Relaxed structures from a DFT study of ZrCp(NMe2)3 adsorbed on fluorinated rutile SnO2(110), with 4.7 terminal F and 4.7 bridging F per nm²

They can include metastable forms and reference structures, such as a clean host or a free molecule. Learned potentials proposed many of the starting structures, and made any amorphous part.

A slab (C11F24H23N3O84Sn48Zr), relaxed in r2SCAN+rVV10 with the first 78 atoms held:
194
Lattice="11.7086 0 0 4.0184 10.9974 0 0 0 38" pbc="T T F"
F 2.622 1.834 5.001
F 5.241 3.667 5.001
F 7.865 5.499 5.001
F 10.487 7.33 5.001
F 13.108 9.16 5.001
F 4.019 10.996 5
F 7.162 0.92 5.77
F 9.783 2.751 5.77
F 12.404 4.586 5.769
F 3.317 6.419 5.77
F 5.939 8.251 5.77
F 8.559 10.085 5.769
Sn 11.705 0.003 6.897
Sn 2.618 1.837 6.897
Sn 5.239 3.67 6.898
Sn 7.86 5.502 6.898
Sn 10.481 7.336 6.897
Sn 13.102 9.168 6.897
O 9.626 0.186 7.003
O 4.697 1.655 7.011
O 12.247 2.019 7.004
O 7.318 3.487 7.01
O 3.159 3.853 7.006
O 9.939 5.321 7.011
O 5.781 5.686 7.006
O 12.559 7.154 7.012
O 8.402 7.519 7.005
O 3.473 8.987 7.01
O 11.023 9.352 7.005
O 6.094 10.82 7.011
Sn 5.851 0.004 7.1
Sn 8.472 1.837 7.101
Sn 11.093 3.67 7.098
Sn 13.714 5.503 7.1
Sn 4.627 7.336 7.1
Sn 7.248 9.169 7.099
O 7.161 0.921 8.353
O 9.782 2.755 8.352
O 12.402 4.587 8.352
O 3.316 6.42 8.352
O 5.937 8.254 8.352
O 8.558 10.087 8.352
O 11.704 0.006 8.982
O 2.617 1.838 8.983
O 5.239 3.671 8.984
O 7.86 5.503 8.984
O 10.481 7.336 8.983
O 13.102 9.17 8.983
Sn 1.308 0.92 10.277
Sn 3.929 2.753 10.277
Sn 6.55 4.586 10.278
Sn 9.171 6.419 10.278
Sn 11.792 8.252 10.277
Sn 14.413 10.085 10.277
O 9.217 0.771 10.363
Sn 7.162 0.921 10.416
O 5.106 1.071 10.364
O 11.839 2.604 10.364
Sn 9.783 2.753 10.415
O 7.727 2.903 10.363
O 2.751 4.437 10.364
Sn 12.404 4.586 10.414
O 10.348 4.736 10.364
O 5.373 6.27 10.362
Sn 3.317 6.42 10.415
O 12.969 6.569 10.362
O 7.994 8.103 10.363
Sn 5.938 8.252 10.415
O 3.882 8.402 10.363
O 10.614 9.936 10.362
Sn 8.559 10.085 10.415
O 6.503 10.235 10.362
O 11.706 0.004 11.594
O 2.618 1.837 11.595
O 5.239 3.671 11.595
O 7.86 5.504 11.595
O 10.482 7.336 11.595
O 13.102 9.169 11.594
O 7.158 0.924 12.477
O 9.768 2.748 12.469
O 12.398 4.583 12.456
O 3.327 6.427 12.459
O 5.946 8.259 12.474
O 8.557 10.089 12.476
Sn 11.703 0.004 13.63
Sn 2.615 1.836 13.623
Sn 5.24 3.672 13.623
Sn 7.86 5.507 13.629
Sn 10.481 7.338 13.627
Sn 13.102 9.173 13.629
O 9.65 0.156 13.736
O 4.67 1.692 13.749
O 12.266 1.987 13.727
O 7.295 3.525 13.744
O 3.181 3.821 13.722
O 9.915 5.354 13.73
Sn 13.719 5.507 13.732
O 5.804 5.656 13.728
O 12.54 7.187 13.726
O 8.425 7.487 13.738
O 3.45 9.019 13.731
O 11.048 9.318 13.742
O 6.067 10.852 13.74
Sn 5.849 0.005 13.791
Sn 8.467 1.836 13.796
Sn 11.08 3.664 13.754
Sn 4.635 7.343 13.768
Sn 7.25 9.172 13.795
O 7.164 0.921 15.122
O 9.796 2.76 15.121
O 12.406 4.594 15.057
O 3.316 6.414 15.085
O 5.923 8.245 15.13
O 8.558 10.079 15.122
O 2.592 1.848 15.722
O 5.226 3.701 15.72
O 7.856 5.523 15.735
O 10.491 7.326 15.732
O 13.117 9.164 15.732
O 15.721 10.996 15.74
Sn 3.934 2.736 16.928
Sn 1.305 0.919 16.969
Sn 6.553 4.586 16.954
Sn 9.17 6.435 16.974
Sn 11.784 8.273 16.957
Sn 14.406 10.095 16.981
O 5.082 1.099 17.11
O 7.709 2.947 17.144
O 2.762 4.399 17.14
Sn 12.398 4.601 17.074
Sn 3.311 6.399 17.125
O 6.47 10.266 17.149
O 9.24 0.755 17.163
Sn 7.158 0.928 17.199
O 11.884 2.603 17.2
Sn 9.781 2.763 17.199
O 10.352 4.786 17.167
O 5.363 6.226 17.229
O 12.96 6.608 17.166
O 8 8.073 17.17
Sn 5.927 8.263 17.202
O 3.822 8.397 17.235
O 10.633 9.914 17.151
Sn 8.555 10.089 17.2
F 2.632 1.856 18.342
F 5.211 3.644 18.328
F 7.876 5.501 18.34
F 10.497 7.34 18.347
F 13.085 9.194 18.341
F 11.706 0.018 18.353
F 7.118 0.998 19.127
F 9.85 2.825 19.136
F 12.579 4.756 19.112
F 5.849 8.241 19.147
F 8.534 10.121 19.127
F 3.13 6.062 19.263
H 12.298 2.388 19.834
H 5.603 6.265 19.902
H 6.434 4.705 19.998
H 13.682 7.697 20.152
H 11.966 8.044 20.327
C 5.895 5.457 20.562
C 12.643 2.722 20.799
H 4.038 7.314 20.805
H 2.986 1.887 20.943
H 5.608 2.919 20.91
Zr 2.12 4.95 20.852
C 12.868 7.739 20.868
N 4.742 4.77 21.171
H 6.58 5.835 21.33
C 2.195 2.481 21.38
H 10.906 3.917 21.448
N 12.631 6.453 21.532
H 13.094 8.528 21.597
C 11.895 3.544 21.668
H 10.61 6.961 21.75
C 5.283 3.53 21.753
C 4.196 7.091 21.854
N 4.007 5.647 22.146
H 5.196 7.428 22.13
H 4.542 2.968 22.302
H 6.152 3.725 22.392
C 11.454 6.618 22.363
H 3.455 7.62 22.45
C 2.204 3.128 22.643
C 12.68 3.781 22.819
H 11.157 5.701 22.858
H 11.625 7.388 23.129
H 2.977 3.078 23.389
C 4.386 5.463 23.554
H 12.408 4.358 23.689
H 5.409 5.81 23.733
H 4.299 4.429 23.865
H 3.701 6.065 24.15

A slab (C11F24H23N3O84Sn48Zr), relaxed in r2SCAN+rVV10 with the first 78 atoms held:
194
Lattice="11.7086 0 0 4.0184 10.9974 0 0 0 38" pbc="T T F"
F 2.622 1.834 5.001
F 5.241 3.667 5.001
F 7.865 5.499 5.001
F 10.487 7.33 5.001
F 13.108 9.16 5.001
F 4.019 10.996 5
F 7.162 0.92 5.77
F 9.783 2.751 5.77
F 12.404 4.586 5.769
F 3.317 6.419 5.77
F 5.939 8.251 5.77
F 8.559 10.085 5.769
Sn 11.705 0.003 6.897
Sn 2.618 1.837 6.897
Sn 5.239 3.67 6.898
Sn 7.86 5.502 6.898
Sn 10.481 7.336 6.897
Sn 13.102 9.168 6.897
O 9.626 0.186 7.003
O 4.697 1.655 7.011
O 12.247 2.019 7.004
O 7.318 3.487 7.01
O 3.159 3.853 7.006
O 9.939 5.321 7.011
O 5.781 5.686 7.006
O 12.559 7.154 7.012
O 8.402 7.519 7.005
O 3.473 8.987 7.01
O 11.023 9.352 7.005
O 6.094 10.82 7.011
Sn 5.851 0.004 7.1
Sn 8.472 1.837 7.101
Sn 11.093 3.67 7.098
Sn 13.714 5.503 7.1
Sn 4.627 7.336 7.1
Sn 7.248 9.169 7.099
O 7.161 0.921 8.353
O 9.782 2.755 8.352
O 12.402 4.587 8.352
O 3.316 6.42 8.352
O 5.937 8.254 8.352
O 8.558 10.087 8.352
O 11.704 0.006 8.982
O 2.617 1.838 8.983
O 5.239 3.671 8.984
O 7.86 5.503 8.984
O 10.481 7.336 8.983
O 13.102 9.17 8.983
Sn 1.308 0.92 10.277
Sn 3.929 2.753 10.277
Sn 6.55 4.586 10.278
Sn 9.171 6.419 10.278
Sn 11.792 8.252 10.277
Sn 14.413 10.085 10.277
O 9.217 0.771 10.363
Sn 7.162 0.921 10.416
O 5.106 1.071 10.364
O 11.839 2.604 10.364
Sn 9.783 2.753 10.415
O 7.727 2.903 10.363
O 2.751 4.437 10.364
Sn 12.404 4.586 10.414
O 10.348 4.736 10.364
O 5.373 6.27 10.362
Sn 3.317 6.42 10.415
O 12.969 6.569 10.362
O 7.994 8.103 10.363
Sn 5.938 8.252 10.415
O 3.882 8.402 10.363
O 10.614 9.936 10.362
Sn 8.559 10.085 10.415
O 6.503 10.235 10.362
O 11.706 0.004 11.594
O 2.618 1.837 11.595
O 5.239 3.671 11.595
O 7.86 5.504 11.595
O 10.482 7.336 11.595
O 13.102 9.169 11.594
O 7.169 0.924 12.463
O 9.792 2.754 12.474
O 12.406 4.582 12.476
O 3.318 6.417 12.476
O 5.931 8.246 12.472
O 8.553 10.081 12.462
Sn 11.703 0.001 13.624
Sn 2.617 1.836 13.617
Sn 5.244 3.673 13.621
Sn 7.863 5.503 13.633
Sn 10.48 7.331 13.626
Sn 13.104 9.167 13.625
Sn 5.853 0.004 13.745
O 9.649 0.153 13.729
O 4.677 1.687 13.726
O 12.269 1.982 13.744
O 7.3 3.521 13.725
O 3.188 3.816 13.748
O 9.915 5.351 13.732
O 5.81 5.654 13.74
O 12.535 7.187 13.746
O 8.424 7.485 13.732
O 3.45 9.018 13.73
O 11.045 9.316 13.733
O 6.069 10.849 13.727
Sn 8.481 1.842 13.772
Sn 11.094 3.668 13.796
Sn 13.715 5.501 13.788
Sn 4.627 7.335 13.795
Sn 7.24 9.163 13.767
O 7.159 0.915 15.089
O 9.765 2.75 15.135
O 12.398 4.586 15.118
O 3.318 6.425 15.119
O 5.95 8.263 15.13
O 8.56 10.091 15.084
O 2.629 1.808 15.707
O 5.278 3.66 15.716
O 7.873 5.497 15.746
O 10.461 7.331 15.728
O 13.103 9.184 15.727
O 15.717 10.985 15.726
Sn 1.298 0.923 16.932
Sn 3.928 2.769 16.904
Sn 11.804 8.225 16.927
Sn 6.554 4.591 16.976
Sn 9.177 6.411 16.99
Sn 14.421 10.074 16.978
Sn 7.162 0.897 17.129
O 11.849 2.559 17.138
O 2.775 4.403 17.093
O 12.95 6.586 17.145
Sn 8.565 10.091 17.119
O 9.213 0.719 17.206
O 5.091 1.103 17.169
Sn 9.777 2.748 17.217
O 7.672 2.899 17.234
Sn 12.409 4.575 17.194
O 10.327 4.758 17.181
O 5.41 6.247 17.151
Sn 3.323 6.412 17.194
O 8.044 8.098 17.221
Sn 5.943 8.253 17.209
O 3.871 8.431 17.163
O 10.629 9.888 17.155
O 6.512 10.286 17.204
F 0.015 0.008 18.342
F 2.637 1.854 18.299
F 5.189 3.69 18.32
F 10.5 7.344 18.347
F 13.105 9.145 18.329
F 7.861 5.499 18.364
F 12.474 4.486 19.122
F 3.337 6.38 19.12
F 6.947 0.655 19.189
F 9.717 2.704 19.156
F 6.005 8.325 19.151
F 8.708 10.297 19.212
H 2.346 0.17 19.7
H 11.792 8.944 19.884
H 5.56 2.525 20.147
H 7.231 3.092 20.16
H 2.27 2.446 20.293
H 9.391 7.975 20.589
C 6.536 10.964 20.747
C 6.396 2.796 20.806
C 11.285 9.118 20.814
H 6.976 9.97 20.796
Zr 5.743 0.107 20.955
N 3.439 1.008 21.247
C 10.025 8.604 21.195
C 2.73 2.304 21.265
H 5.581 10.982 21.279
H 3.412 3.131 21.435
H 6.059 3.675 21.375
N 6.764 1.693 21.679
H 12.706 10.467 21.842
H 8.757 2.312 21.891
C 11.773 9.926 21.859
H 1.937 2.304 22.02
C 7.886 2.055 22.509
C 9.733 9.098 22.48
N 3.997 0.609 22.572
H 4.897 2.512 22.834
H 6.867 9.839 22.889
C 10.804 9.932 22.892
H 7.647 2.939 23.117
H 8.849 8.872 23.054
H 8.156 1.244 23.184
C 4.36 1.77 23.408
C 7.117 10.769 23.386
H 2.179 0.311 23.637
H 10.87 10.462 23.83
H 3.473 2.214 23.87
H 5.027 1.401 24.186
H 7.648 10.542 24.31

A slab (C11F24H23N3O84Sn48Zr), relaxed in r2SCAN+rVV10 with the first 78 atoms held:
194
Lattice="11.7086 0 0 4.0184 10.9974 0 0 0 38" pbc="T T F"
F 2.622 1.834 5.001
F 5.241 3.667 5.001
F 7.865 5.499 5.001
F 10.487 7.33 5.001
F 13.108 9.16 5.001
F 4.019 10.996 5
F 7.162 0.92 5.77
F 9.783 2.751 5.77
F 12.404 4.586 5.769
F 3.317 6.419 5.77
F 5.939 8.251 5.77
F 8.559 10.085 5.769
Sn 11.705 0.003 6.897
Sn 2.618 1.837 6.897
Sn 5.239 3.67 6.898
Sn 7.86 5.502 6.898
Sn 10.481 7.336 6.897
Sn 13.102 9.168 6.897
O 9.626 0.186 7.003
O 4.697 1.655 7.011
O 12.247 2.019 7.004
O 7.318 3.487 7.01
O 3.159 3.853 7.006
O 9.939 5.321 7.011
O 5.781 5.686 7.006
O 12.559 7.154 7.012
O 8.402 7.519 7.005
O 3.473 8.987 7.01
O 11.023 9.352 7.005
O 6.094 10.82 7.011
Sn 5.851 0.004 7.1
Sn 8.472 1.837 7.101
Sn 11.093 3.67 7.098
Sn 13.714 5.503 7.1
Sn 4.627 7.336 7.1
Sn 7.248 9.169 7.099
O 7.161 0.921 8.353
O 9.782 2.755 8.352
O 12.402 4.587 8.352
O 3.316 6.42 8.352
O 5.937 8.254 8.352
O 8.558 10.087 8.352
O 11.704 0.006 8.982
O 2.617 1.838 8.983
O 5.239 3.671 8.984
O 7.86 5.503 8.984
O 10.481 7.336 8.983
O 13.102 9.17 8.983
Sn 1.308 0.92 10.277
Sn 3.929 2.753 10.277
Sn 6.55 4.586 10.278
Sn 9.171 6.419 10.278
Sn 11.792 8.252 10.277
Sn 14.413 10.085 10.277
O 9.217 0.771 10.363
Sn 7.162 0.921 10.416
O 5.106 1.071 10.364
O 11.839 2.604 10.364
Sn 9.783 2.753 10.415
O 7.727 2.903 10.363
O 2.751 4.437 10.364
Sn 12.404 4.586 10.414
O 10.348 4.736 10.364
O 5.373 6.27 10.362
Sn 3.317 6.42 10.415
O 12.969 6.569 10.362
O 7.994 8.103 10.363
Sn 5.938 8.252 10.415
O 3.882 8.402 10.363
O 10.614 9.936 10.362
Sn 8.559 10.085 10.415
O 6.503 10.235 10.362
O 11.706 0.004 11.594
O 2.618 1.837 11.595
O 5.239 3.671 11.595
O 7.86 5.504 11.595
O 10.482 7.336 11.595
O 13.102 9.169 11.594
O 7.161 0.92 12.465
O 9.782 2.751 12.463
O 12.406 4.585 12.462
O 3.318 6.417 12.463
O 5.938 8.251 12.462
O 8.56 10.086 12.463
Sn 11.704 0.003 13.627
Sn 2.618 1.836 13.625
Sn 5.24 3.67 13.626
Sn 7.862 5.503 13.628
Sn 10.482 7.336 13.629
Sn 13.102 9.168 13.629
O 9.649 0.152 13.713
O 4.673 1.688 13.71
O 12.27 1.984 13.712
O 7.296 3.521 13.707
O 3.184 3.818 13.714
O 9.917 5.354 13.708
O 5.805 5.652 13.712
O 12.538 7.186 13.708
O 8.427 7.486 13.711
O 3.449 9.019 13.709
O 11.047 9.318 13.713
O 6.069 10.852 13.709
Sn 5.851 0.005 13.776
Sn 8.47 1.836 13.775
Sn 11.094 3.669 13.768
Sn 13.716 5.503 13.773
Sn 4.626 7.334 13.772
Sn 7.249 9.169 13.77
O 7.16 0.922 15.093
O 9.783 2.754 15.084
O 12.403 4.587 15.083
O 3.314 6.423 15.09
O 5.934 8.257 15.081
O 8.556 10.089 15.086
O 2.617 1.829 15.706
O 5.246 3.665 15.707
O 7.868 5.499 15.709
O 10.488 7.333 15.713
O 13.104 9.164 15.715
O 15.72 10.994 15.712
Sn 1.303 0.916 16.944
Sn 3.928 2.752 16.934
Sn 6.555 4.587 16.948
Sn 9.175 6.418 16.952
Sn 11.793 8.251 16.958
Sn 14.411 10.082 16.955
O 9.239 0.737 17.103
O 5.077 1.1 17.107
O 11.862 2.571 17.087
O 7.706 2.934 17.094
O 2.775 4.401 17.091
O 10.332 4.768 17.098
O 5.395 6.236 17.077
O 12.949 6.598 17.104
O 8.02 8.07 17.076
Sn 5.943 8.245 17.146
O 3.863 8.434 17.116
O 10.636 9.903 17.1
O 6.477 10.263 17.102
Sn 7.161 0.921 17.17
Sn 9.782 2.754 17.152
Sn 12.405 4.585 17.151
Sn 3.319 6.418 17.166
Sn 8.559 10.081 17.157
F 11.702 0.011 18.314
F 2.602 1.84 18.295
F 5.235 3.68 18.3
F 7.862 5.506 18.302
F 10.481 7.335 18.308
F 13.104 9.168 18.313
F 7.133 0.936 19.088
F 9.804 2.758 19.07
F 12.446 4.567 19.077
F 3.334 6.382 19.088
F 5.977 8.209 19.067
F 8.539 10.059 19.082
H 4.536 2.1 19.896
H 2.989 3.985 20.112
H 4.341 9.041 20.373
H 4.109 0.597 20.717
H 10.428 1.22 20.774
H 11.711 3.544 20.765
H 6.821 9.47 20.771
C 4.236 1.668 20.859
C 3.119 3.737 21.18
H 14.874 9.981 21.319
N 3.058 2.314 21.378
C 4.123 9.465 21.357
H 5.098 1.837 21.522
H 4.099 4.142 21.469
C 11.503 2.949 21.643
C 10.819 1.711 21.651
H 2.33 4.262 21.714
C 6.487 9.739 21.776
N 5.172 10.373 21.777
H 4.038 8.623 22.057
H 7.247 10.414 22.209
Zr 1.491 1.246 22.431
H 6.49 8.838 22.403
C 10.736 1.26 22.987
C 11.834 3.267 22.985
H 10.286 0.336 23.32
H 12.347 4.158 23.318
C 11.359 2.226 23.817
N 2.514 1.056 24.27
H 2.731 3.139 24.4
H 6.42 9.974 24.494
H 11.453 2.176 24.892
C 2.922 2.238 24.987
C 6.767 10.854 25.032
H 3.999 2.212 25.207
H 7.837 10.726 25.257
H 2.396 2.332 25.95
H 6.242 10.893 26

A slab (C11F24H23N3O84Sn48Zr), relaxed in r2SCAN+rVV10 with the first 78 atoms held:
194
Lattice="11.7086 0 0 4.0184 10.9974 0 0 0 38" pbc="T T F"
F 2.622 1.834 5.001
F 5.241 3.667 5.001
F 7.865 5.499 5.001
F 10.487 7.33 5.001
F 13.108 9.16 5.001
F 4.019 10.996 5
F 7.162 0.92 5.77
F 9.783 2.751 5.77
F 12.404 4.586 5.769
F 3.317 6.419 5.77
F 5.939 8.251 5.77
F 8.559 10.085 5.769
Sn 11.705 0.003 6.897
Sn 2.618 1.837 6.897
Sn 5.239 3.67 6.898
Sn 7.86 5.502 6.898
Sn 10.481 7.336 6.897
Sn 13.102 9.168 6.897
O 9.626 0.186 7.003
O 4.697 1.655 7.011
O 12.247 2.019 7.004
O 7.318 3.487 7.01
O 3.159 3.853 7.006
O 9.939 5.321 7.011
O 5.781 5.686 7.006
O 12.559 7.154 7.012
O 8.402 7.519 7.005
O 3.473 8.987 7.01
O 11.023 9.352 7.005
O 6.094 10.82 7.011
Sn 5.851 0.004 7.1
Sn 8.472 1.837 7.101
Sn 11.093 3.67 7.098
Sn 13.714 5.503 7.1
Sn 4.627 7.336 7.1
Sn 7.248 9.169 7.099
O 7.161 0.921 8.353
O 9.782 2.755 8.352
O 12.402 4.587 8.352
O 3.316 6.42 8.352
O 5.937 8.254 8.352
O 8.558 10.087 8.352
O 11.704 0.006 8.982
O 2.617 1.838 8.983
O 5.239 3.671 8.984
O 7.86 5.503 8.984
O 10.481 7.336 8.983
O 13.102 9.17 8.983
Sn 1.308 0.92 10.277
Sn 3.929 2.753 10.277
Sn 6.55 4.586 10.278
Sn 9.171 6.419 10.278
Sn 11.792 8.252 10.277
Sn 14.413 10.085 10.277
O 9.217 0.771 10.363
Sn 7.162 0.921 10.416
O 5.106 1.071 10.364
O 11.839 2.604 10.364
Sn 9.783 2.753 10.415
O 7.727 2.903 10.363
O 2.751 4.437 10.364
Sn 12.404 4.586 10.414
O 10.348 4.736 10.364
O 5.373 6.27 10.362
Sn 3.317 6.42 10.415
O 12.969 6.569 10.362
O 7.994 8.103 10.363
Sn 5.938 8.252 10.415
O 3.882 8.402 10.363
O 10.614 9.936 10.362
Sn 8.559 10.085 10.415
O 6.503 10.235 10.362
O 11.706 0.004 11.594
O 2.618 1.837 11.595
O 5.239 3.671 11.595
O 7.86 5.504 11.595
O 10.482 7.336 11.595
O 13.102 9.169 11.594
O 7.172 0.927 12.454
O 9.797 2.763 12.47
O 12.405 4.588 12.477
O 3.315 6.419 12.477
O 5.926 8.244 12.471
O 8.549 10.076 12.455
Sn 11.707 0.005 13.634
Sn 2.616 1.836 13.629
Sn 5.239 3.671 13.625
Sn 7.861 5.504 13.63
Sn 10.481 7.333 13.627
Sn 13.105 9.17 13.626
Sn 5.85 0.003 13.721
O 9.652 0.156 13.73
O 4.675 1.684 13.72
O 12.27 1.986 13.741
O 7.298 3.521 13.729
O 3.184 3.815 13.747
O 9.915 5.354 13.737
O 5.806 5.652 13.741
O 12.536 7.191 13.749
O 8.424 7.487 13.728
O 3.451 9.021 13.744
O 11.045 9.32 13.725
O 6.072 10.85 13.726
Sn 8.488 1.848 13.755
Sn 11.098 3.674 13.797
Sn 13.714 5.503 13.791
Sn 4.623 7.332 13.796
Sn 7.236 9.16 13.76
O 7.162 0.913 15.054
O 9.773 2.747 15.126
O 12.399 4.588 15.125
O 3.316 6.422 15.121
O 5.95 8.261 15.125
O 8.562 10.092 15.066
O 0.005 0.005 15.746
O 2.624 1.806 15.735
O 5.256 3.65 15.721
O 7.866 5.507 15.738
O 10.462 7.346 15.73
O 13.095 9.196 15.733
Sn 3.916 2.767 16.945
Sn 11.801 8.237 16.94
Sn 1.306 0.926 16.995
Sn 6.548 4.589 16.959
Sn 9.173 6.417 16.981
Sn 14.423 10.079 16.974
Sn 7.167 0.915 17.069
O 2.767 4.405 17.122
O 5.402 6.241 17.132
O 12.952 6.602 17.139
Sn 8.558 10.1 17.091
O 9.214 0.726 17.194
O 5.101 1.105 17.152
O 11.852 2.569 17.166
Sn 9.782 2.754 17.204
O 7.682 2.907 17.192
Sn 12.403 4.588 17.203
O 10.319 4.762 17.162
Sn 3.32 6.414 17.198
O 8.047 8.106 17.21
Sn 5.941 8.246 17.199
O 3.866 8.432 17.162
O 10.628 9.907 17.169
O 6.509 10.274 17.21
F 5.217 3.674 18.318
F 7.854 5.502 18.35
F 11.699 0.001 18.366
F 2.653 1.833 18.357
F 10.492 7.355 18.351
F 13.078 9.174 18.357
F 7.029 0.756 19.15
F 9.696 2.703 19.147
F 12.404 4.584 19.128
F 3.345 6.385 19.125
F 6.005 8.243 19.134
F 8.707 10.359 19.179
H 11.501 9.033 20.016
H 6.404 4.192 20.286
H 6.644 10.033 20.326
H 12.919 10.743 20.301
H 7.515 2.828 20.366
H 4.156 3.964 20.622
H 9.234 7.828 20.614
Zr 5.662 0.412 20.743
H 8.973 1.393 20.915
C 6.674 3.307 20.869
N 5.529 2.413 21.009
C 11.022 8.998 20.983
C 8.919 0.347 21.205
C 9.881 8.354 21.304
C 6.657 10.402 21.348
H 3.453 2.525 21.366
C 4.331 3.17 21.356
H 1.851 0.164 21.462
N 7.95 10.955 21.684
H 9.805 0.082 21.792
H 7.01 3.667 21.854
N 7.702 0.091 22.027
H 6.405 9.561 22.007
C 11.611 9.604 22.237
H 4.437 3.649 22.34
H 12.612 9.197 22.451
C 9.658 8.456 22.748
C 4.009 0.412 23.055
H 7.999 1.882 23.059
C 7.859 0.828 23.293
H 4.97 0.912 23.252
H 3.228 1.15 23.28
H 8.822 8.004 23.264
C 10.635 9.189 23.305
H 8.738 0.467 23.841
H 7.942 10.578 23.767
H 6.977 0.715 23.918
H 10.743 9.432 24.351

A slab (C11F24H23N3O84Sn48Zr), relaxed in r2SCAN+rVV10 with the first 78 atoms held:
194
Lattice="11.7086 0 0 4.0184 10.9974 0 0 0 38" pbc="T T F"
F 2.622 1.834 5.001
F 5.241 3.667 5.001
F 7.865 5.499 5.001
F 10.487 7.33 5.001
F 13.108 9.16 5.001
F 4.019 10.996 5
F 7.162 0.92 5.77
F 9.783 2.751 5.77
F 12.404 4.586 5.769
F 3.317 6.419 5.77
F 5.939 8.251 5.77
F 8.559 10.085 5.769
Sn 11.705 0.003 6.897
Sn 2.618 1.837 6.897
Sn 5.239 3.67 6.898
Sn 7.86 5.502 6.898
Sn 10.481 7.336 6.897
Sn 13.102 9.168 6.897
O 9.626 0.186 7.003
O 4.697 1.655 7.011
O 12.247 2.019 7.004
O 7.318 3.487 7.01
O 3.159 3.853 7.006
O 9.939 5.321 7.011
O 5.781 5.686 7.006
O 12.559 7.154 7.012
O 8.402 7.519 7.005
O 3.473 8.987 7.01
O 11.023 9.352 7.005
O 6.094 10.82 7.011
Sn 5.851 0.004 7.1
Sn 8.472 1.837 7.101
Sn 11.093 3.67 7.098
Sn 13.714 5.503 7.1
Sn 4.627 7.336 7.1
Sn 7.248 9.169 7.099
O 7.161 0.921 8.353
O 9.782 2.755 8.352
O 12.402 4.587 8.352
O 3.316 6.42 8.352
O 5.937 8.254 8.352
O 8.558 10.087 8.352
O 11.704 0.006 8.982
O 2.617 1.838 8.983
O 5.239 3.671 8.984
O 7.86 5.503 8.984
O 10.481 7.336 8.983
O 13.102 9.17 8.983
Sn 1.308 0.92 10.277
Sn 3.929 2.753 10.277
Sn 6.55 4.586 10.278
Sn 9.171 6.419 10.278
Sn 11.792 8.252 10.277
Sn 14.413 10.085 10.277
O 9.217 0.771 10.363
Sn 7.162 0.921 10.416
O 5.106 1.071 10.364
O 11.839 2.604 10.364
Sn 9.783 2.753 10.415
O 7.727 2.903 10.363
O 2.751 4.437 10.364
Sn 12.404 4.586 10.414
O 10.348 4.736 10.364
O 5.373 6.27 10.362
Sn 3.317 6.42 10.415
O 12.969 6.569 10.362
O 7.994 8.103 10.363
Sn 5.938 8.252 10.415
O 3.882 8.402 10.363
O 10.614 9.936 10.362
Sn 8.559 10.085 10.415
O 6.503 10.235 10.362
O 11.706 0.004 11.594
O 2.618 1.837 11.595
O 5.239 3.671 11.595
O 7.86 5.504 11.595
O 10.482 7.336 11.595
O 13.102 9.169 11.594
O 7.159 0.923 12.46
O 9.786 2.758 12.464
O 12.405 4.593 12.467
O 3.315 6.423 12.469
O 5.933 8.254 12.468
O 8.552 10.083 12.466
Sn 11.704 0.007 13.626
Sn 2.619 1.84 13.628
Sn 5.237 3.673 13.628
Sn 7.859 5.504 13.629
Sn 10.479 7.338 13.627
Sn 13.101 9.171 13.625
O 9.648 0.157 13.708
O 4.675 1.689 13.718
O 12.271 1.99 13.723
O 7.293 3.52 13.72
O 3.183 3.82 13.718
O 9.915 5.356 13.72
O 5.804 5.652 13.721
O 12.534 7.19 13.73
O 8.422 7.487 13.721
O 3.447 9.023 13.727
O 11.044 9.32 13.71
O 6.07 10.855 13.723
Sn 5.848 0.004 13.758
Sn 8.472 1.838 13.759
Sn 11.097 3.677 13.774
Sn 13.715 5.506 13.783
Sn 4.625 7.337 13.783
Sn 7.242 9.168 13.778
O 7.165 0.91 15.081
O 9.771 2.758 15.085
O 12.407 4.581 15.1
O 3.319 6.417 15.101
O 5.943 8.246 15.101
O 8.563 10.098 15.094
O 11.693 0.022 15.713
O 2.635 1.836 15.723
O 5.238 3.669 15.721
O 7.86 5.496 15.723
O 10.462 7.356 15.715
O 13.083 9.197 15.715
Sn 1.302 0.934 16.948
Sn 11.792 8.248 16.941
Sn 14.416 10.085 16.949
Sn 3.929 2.764 16.966
Sn 6.542 4.592 16.956
Sn 9.163 6.428 16.961
O 9.241 0.748 17.111
Sn 7.183 0.895 17.133
O 11.845 2.576 17.13
Sn 9.773 2.774 17.137
O 7.67 2.903 17.148
O 2.772 4.409 17.123
O 10.32 4.777 17.085
O 5.393 6.245 17.123
O 12.944 6.605 17.094
O 8.018 8.087 17.143
O 3.853 8.439 17.093
O 6.468 10.276 17.075
O 5.128 1.122 17.175
Sn 12.4 4.594 17.177
Sn 3.314 6.424 17.179
Sn 5.929 8.26 17.178
O 10.625 9.905 17.156
Sn 8.535 10.105 17.15
F 11.699 0.015 18.308
F 2.626 1.831 18.32
F 5.24 3.686 18.331
F 7.862 5.487 18.321
F 10.494 7.331 18.313
F 13.095 9.175 18.31
F 9.631 2.83 19.06
F 12.372 4.589 19.094
F 3.284 6.464 19.098
F 5.909 8.31 19.096
F 8.467 10.231 19.078
F 7.401 0.689 19.162
H 10.112 9.127 19.819
H 4.924 1.387 19.96
H 7.583 3.328 19.964
H 11.217 1.453 20.358
H 3.924 10.033 20.462
H 12.532 8.238 20.577
H 4.62 2.987 20.703
C 10.549 9.21 20.796
C 5.07 2.006 20.868
C 7.098 3.326 20.962
H 6.417 4.182 21.005
H 14.403 8.962 21.126
N 9.886 0.018 21.168
C 10.566 1.302 21.224
N 6.453 2.081 21.211
H 9.861 2.138 21.221
C 11.821 8.758 21.2
C 14.869 9.936 21.241
Zr 7.864 0.295 21.321
H 4.511 1.474 21.647
H 7.933 3.458 21.666
C 9.927 9.839 21.898
H 8.938 10.269 21.889
H 11.176 1.382 22.135
H 3.694 9.955 22.205
C 11.994 9.106 22.559
C 10.819 9.768 22.995
H 12.874 8.918 23.156
N 8.196 1.311 23.276
H 6.553 2.596 23.323
H 9.988 0.288 23.652
C 7.188 2.027 24.006
H 10.638 10.145 23.989
C 9.197 0.809 24.185
H 6.502 1.35 24.545
H 9.633 1.631 24.771
H 7.638 2.686 24.76
H 8.764 0.108 24.92
